Computed values

Compound, Space group, System, Theory, Result
ScInAl2N4, P2/m, at 4 GPa, r²SCAN, calculated band gap 2.3 eV
CuInSn, P42/mmc, -, PBEsol, bulk resistivity at room temperature 8 μΩ·cm